{"formula": "Zr2Ta3C5", "sg": "C2/m, no. 12", "xc": "DFT-LDA", "density of electronic states g(E) within roughly 0.4 eV on either side of the Fermi level [states/eV per atom]": 0.283}
{"formula": "Rb4KI5(110) surface", "sg": "I4/mmm, no. 139", "case": "14.5 Å thick film", "xc": "DFT-LDA", "remark": "doubtful: it includes the strain energy of another functional's geometry", "surface energy [J/m^2]": 0.1}
{"formula": "CoPd3(100) surface", "sg": "I4/mmm, no. 139", "case": "7.6 Å thick film", "xc": "DFT (PBEsol)", "electron work function [eV]": 5.1}
{"formula": "wurtz-stannite Cu2HgSiS4", "case": "Be atom occupying a Si lattice site (Be_{Si}), substitution level 1/4", "xc": "PET-OMat-S (machine-learned potential)", "substitution energy E_sub [eV]": 0.2}
{"formula": "PtS", "sg": "P42/m, no. 84", "case": "Cr atom occupying a Pt lattice site (Cr_{Pt}) (site 3 of 3), substitution level 1/16", "xc": "r2SCAN meta-GGA", "cell spin magnetic moment [Bohr magnetons]": 4, "maximum local spin moment [Bohr magnetons]": 3.475}
{"formula": "InGa3Se3S", "sg": "Pm, no. 6", "xc": "PET-OMat-S+D3(BJ) (machine-learned potential)", "softest optical mode frequency at q = 0 (negative if unstable) [cm⁻¹]": 42.06}
{"formula": "La2NTe", "sg": "Cccm, no. 66", "case": "Se atom occupying a Te lattice site (Se_{Te}), substitution level 1/8", "xc": "DFT (PBEsol)", "substitution energy E_sub [eV]": -0.3}
{"formula": "InGa3N2As2", "sg": "Cmm2, no. 35", "case": "Si atom occupying an In lattice site (Si_{In}), substitution level 1/4", "xc": "HSE06 hybrid DFT", "density of electronic states g(E) within roughly 0.4 eV on either side of the Fermi level [states/eV per atom]": 0.069}
{"formula": "K2GeF6(111) surface", "sg": "Fm-3m, no. 225", "case": "14.2 Å thick film", "xc": "TM", "ionization potential (IP) [eV]": 8.2}
{"formula": "LiScRhSb", "sg": "F-43m, no. 216", "case": "neutral vacant Sb site (Va_{Sb}), 64 atoms/cell", "xc": "r2SCAN meta-GGA", "remark": "doubtful: the moment doesn't fit the electron count, so bands are partly filled on this k-mesh", "calculated largest Eg near the Fermi energy [eV]": 0.740, "calculated ε(lowest unoccupied) − ε(highest occupied) [eV]": 0.000}
{"formula": "Ca2Cu3", "sg": "P-3m1, no. 164", "xc": "r²SCAN+rVV10", "formation energy [eV/atom]": -0.1}
{"formula": "Na6CoSe4", "sg": "P63mc", "case": "neutral Se vacancy (7-fold site), 44-atom cell", "xc": "DFT (PBEsol)", "remark": "doubtful: the moment doesn't fit the electron count, so bands are partly filled on this k-mesh", "calculated ε(lowest unoccupied) − ε(highest occupied) [eV]": 0.000}
{"formula": "Sb6Se2Te7", "sg": "Cm, no. 8", "xc": "HSE06+D3", "calculated band gap Eg [eV]": 0.4}
{"formula": "Ba2SrAu", "sg": "P4/mmm, no. 123", "case": "neutral interstitial Au (Au_{i}), 32 atoms/cell", "xc": "DFT (PBEsol)", "density of electronic states g(E) within roughly 0.4 eV on either side of the Fermi level [states/eV per atom]": 0.960}
{"formula": "MgRh2Zn3Si2", "sg": "P3m1, no. 156", "case": "neutral vacant Si site (Va_{Si}) (site 1 of 2), 32 atoms/cell", "xc": "DFT (PBEsol)", "density of electronic states g(E) within roughly 0.4 eV on either side of the Fermi level [states/eV per atom]": 0.306}
{"formula": "BaSr2Cu(11-20) surface", "sg": "R-3m, no. 166", "case": "4.3 Å thick film", "xc": "MS1", "calculated band gap Eg [eV]": 0.0}
{"formula": "ZrTaC", "sg": "P2/m", "xc": "r²SCAN+SOC", "remark": "doubtful: it includes the strain energy of another functional's geometry", "excess enthalpy over a mechanical mixture of P-3m1 Zr2C and P-3m1 Ta2C [meV atom⁻¹]": 46.84}
{"formula": "In7AsSb6", "sg": "Cm, no. 8", "case": "Pb atom occupying an In lattice site (Pb_{In}) (site 7 of 7), substitution level 1/21", "xc": "vdW-DF2", "density of electronic states g(E) within roughly 0.4 eV on either side of the Fermi level [states/eV per atom]": 0.113}
{"formula": "ζ-Cu10Sn3", "sg": "P63/m, no. 176", "case": "Bi atom occupying a Sn lattice site (Bi_{Sn}), substitution level 1/6", "xc": "PET-MAD-S 1.6 (machine-learned potential)", "substitution energy E_sub [eV]": 0.9}
{"formula": "Ru2NiCu5", "sg": "P3m1", "case": "(11-20) surface, 5.1 Å film", "xc": "HISS", "electron work function [eV]": 4.2}
{"formula": "TiTaW2", "sg": "F-43m", "case": "(110) surface, 6.7 Å film", "xc": "AM05", "density of electronic states g(E) within roughly 0.2 eV on either side of the Fermi level [states/eV per atom]": 1.261}
{"formula": "TaPtAl", "sg": "F-43m, no. 216", "case": "neutral Pt-on-Ta antisite defect (Pt_{Ta}), 24 atoms/cell", "xc": "r2SCAN meta-GGA", "avg. 1NN radial relaxation around the defect (+ outward, − inward) [angstrom]": 0.066, "maximum displacement of a host atom from its unrelaxed position [angstrom]": 0.066}
{"formula": "BaSr4Ca8", "sg": "C2/m, no. 12", "xc": "DFT (PBEsol)", "shortest interatomic distance [angstrom]": 3.908}
{"formula": "Sc5AsSe4", "sg": "Immm, no. 71", "xc": "HSE06 hybrid DFT", "calculated band gap Eg [eV]": 0.0}
{"formula": "Pd3Te4", "sg": "C2/m", "case": "Br substituting for Te (4-fold site), 1 in 16", "xc": "HSE06 hybrid DFT", "remark": "doubtful: it includes the strain energy of another functional's geometry", "substitution energy E_sub [eV]": 0.2}
{"formula": "Zn2PBr", "sg": "I-42d, no. 122", "case": "neutral vacant Br site (Va_{Br}), 32 atoms/cell", "xc": "HSE06 hybrid DFT", "calculated largest Eg near the Fermi energy [eV]": 1.694, "calculated ε(lowest unoccupied) − ε(highest occupied) [eV]": 0.000}
{"formula": "Y3MnAu5", "sg": "R-3, no. 148", "case": "Cd atom occupying an Au lattice site (Cd_{Au}) (8-fold site), substitution level 1/20", "xc": "optPBE-vdW", "density of electronic states g(E) within roughly 0.4 eV on either side of the Fermi level [states/eV per atom]": 0.643, "spin polarization near the Fermi level [%]": -11.63, "cell spin magnetic moment [Bohr magnetons]": 15.39, "maximum local spin moment [Bohr magnetons]": 3.805}
{"formula": "RuZn6", "sg": "Fm-3m, no. 225", "case": "In atom occupying a Zn lattice site (In_{Zn}), substitution level 1/24", "xc": "PET-OMat-S (machine-learned potential)", "substitution energy E_sub [eV]": 0.8}
{"formula": "Hf4AuSnN2", "sg": "P-6m2", "case": "(11-20) surface, 6.5 Å film", "xc": "HSE06 hybrid DFT", "electron work function [eV]": 3.7}
{"formula": "LaIrZn", "sg": "Pnma", "case": "neutral Zn vacancy, 24-atom cell, from the pure elements", "xc": "DFT (PBEsol)", "E_form [eV]": 1.5}
{"formula": "MoOCl3", "sg": "C2, no. 5", "case": "P atom occupying an O lattice site (P_{O}), substitution level 1/6", "xc": "r²SCAN+rVV10", "lattice parameter a [angstrom]": 12.02, "unit cell dimension b [angstrom]": 4.193, "cell parameter along the c axis [angstrom]": 10.45, "⟨dNN⟩ at the dopant site [angstrom]": 2.079, "atomic volume change ΔΩ/Ω0 [%]": 4.145}
{"formula": "CsInBr3", "sg": "P-1, no. 2", "xc": "sX-LDA", "calculated band gap Eg [eV]": 3.3}